Computed values

r2SCAN+D4 gives rhombohedral LuBiS3 (space group R3c) a calculated energy band gap of 2.24 eV. HSE06 hybrid DFT predicts that rhombohedral CaAgF3 (space group R-3) has a calculated energy band gap of 4.20 eV. r2SCAN meta-GGA gives orthorhombic Sr2SnTe3 (space group Immm) a calculated energy band gap of 1.39 eV. HSE06 hybrid DFT predicts that tetragonal CsAuCl3 perovskite (space group I4/mmm) has a calculated energy band gap of 0.96 eV. HSE06 hybrid DFT gives K3NaW2O8 (space group P-3m1) a calculated energy band gap of 6.46 eV. r2SCAN+rVV10 gives triclinic CuCl3 (space group P-1) a calculated energy band gap of 0.21 eV. r2SCAN meta-GGA gives monoclinic PbTeO3 (space group P2_1/c) a calculated energy band gap of 3.22 eV. r2SCAN meta-GGA predicts that cubic ScMo2 (space group Fd-3m) has a calculated energy band gap of 0.00 eV. DD-r2SCANH with spin-orbit coupling gives monoclinic Sb2(AsO4)(PO4) (space group P2_1/m) a calculated energy band gap of 6.12 eV. GGA-PBEsol predicts that tetragonal HfPt5Si (space group P4/mmm) has a calculated energy band gap of 0.00 eV. HSE06 hybrid DFT gives HoOCl (space group P4/nmm) (remark: 4f levels left out) a calculated energy band gap of 6.54 eV. HSE06 hybrid DFT gives monoclinic Ba2GeSe4 (space group P2_1/m) a calculated energy band gap of 2.35 eV.